r2SCAN+rVV10 run on FeO3Sb (space group No. 148) finished: theoretical electronic band gap = 1.23 eV